DFT-PBEsol gives P on the O site (PO) in c-In₂O₃ (charge +3, P relaxed off the site, like an interstitial beside a vacancy) an on-site force constant of P along the softest direction of 14.7 eV/Å², a P self-force constant in the principal direction of intermediate stiffness of 23.1 eV/Å² and an on-site force constant of P along the stiffest direction of 31.0 eV/Å².